## LaNiB in P4/nmm
DFT-r2SCAN results
volume: 18.5 Å³/atom

## orthorhombic Al$_2$Mo in Immm
DFT-r2SCAN results
volume: 15.1 Å³/atom